{"compound": "Pt4 S10 Sn1", "space_group": "P-1, no. 2", "system": "indium replacing platinum (InPt) (site 2 of 2), substituted fraction x = 1/8", "method": "DFT (LDA)", "calculated widest gap in the density of states around EF [eV]": 0.614, "calculated electronic gap between occupied and empty levels [eV]": 0.000}
{"compound": "ordered Mg0.5Zn0.5O", "space_group": "Cm, no. 8", "method": "PBE0@PBE", "calculated widest gap in the density of states around EF [eV]": 4.406, "calculated electronic gap between occupied and empty levels [eV]": 4.406, "experimental value": "Mg0.5Zn0.5O (alloy): band gap 4.5 eV (film, metastable solid solution)"}
{"compound": "Ge2 K2 O6 Zn1", "space_group": "C2221, no. 20", "method": "GW (G0W0 from r2SCAN)", "calculated widest gap in the density of states around EF [eV]": 5.579, "calculated electronic gap between occupied and empty levels [eV]": 5.579}
{"compound": "Ag1 Ba1 F1 S1", "space_group": "P4/nmm, no. 129", "method": "DFT-HSE06", "calculated widest gap in the density of states around EF [eV]": 2.553, "calculated electronic gap between occupied and empty levels [eV]": 2.553}